First-principles data

monoclinic GaTlMg2Li2O6 in #5, +1.5% (001) biaxial strain / r²SCAN+D3(BJ) / E_strain: 4.129 meV per atom / direction-averaged in-plane stress σip (positive for tension): 4.399 GPa